At the r2SCAN+D3(BJ) level, the (010) surface of MgZn3O4 (space group P21/m) (4.5 Å film) shows an E_surf of 2.31 J/m2.